When La2Au3AgAl4 in P-4m2 is calculated with DFT (r2SCAN), the average volume per atom is 20.9 Å³ per atom.
When TiTaIr2Co4 in Pmm2 is calculated with MACE-MPA-0 (machine-learned potential), the average volume per atom is 12.9 Å³ per atom.
When Cs2CuAgO2 in Fmmm is calculated with vdW-DF3-opt1, the average volume per atom is 24.6 Å³ per atom.
When Hf2ZrTiPd4Ge8 in I4mm is calculated with DFT (r2SCAN), the average volume per atom is 16.8 Å³ per atom.